Task: estimate the PBEsol result for PuOs2 [P63/mmc].
Answer: total magnetic moment per atom 1.44 Bohr magnetons per atom

Q: What does PET-MAD-S 1.6 (machine-learned potential) give for GaSc₂N₃ [Cmcm, orthorhombic] (Cmcm configuration, 67% heteroatomic pairs)?
A: The mean atomic volume is 12.6 A^3/atom.

Q: What does vdW-DF-C09 give for Cd₂Pb₂SSe₂Te [Amm2, orthorhombic]?
A: The hole conductivity effective mass (directional harmonic mean) is 0.574 mₑ.

Q: What does r2SCAN give for In₃Al₄P₄As₃ [R3m, rhombohedral]?
A: The hole conductivity effective mass (directional harmonic mean) is 0.265 mₑ.

Task: estimate the PET-OMAD-S (machine-learned potential) result for CsCdBiBr6 [P312].
Answer: Voigt–Reuss–Hill shear modulus 4.58 GPa, aggregate Young's modulus Y (VRH) 12.24 GPa, stiffness matrix element C11 21.78 GPa, stiffness matrix element C12 12.73 GPa, stiffness matrix element C13 6.84 GPa and stiffness matrix element C33 18.00 GPa

Q: What does HLE16 give for BaPbMnO4 [Fmm2] (on the lattice of BaCaMnO4)?
A: The total magnetic moment per atom is 0.00 Bohr magnetons per atom.

Q: What does r2SCAN give for PtNi₇ [P6̄m2, hexagonal]?
A: The ΔHf is 0.01 eV per atom.

Task: estimate the PBEsol result for Cu₃InSn₃Bi [Pmm2, orthorhombic] (at a pressure of 1.5 GPa) (remark: doubtful: the k-mesh, or the interpolation on it, may be too coarse).
Answer: near-Fermi-level density of states (DOS, window half-width ≈ 0.2 eV) 0.357 states/eV per atom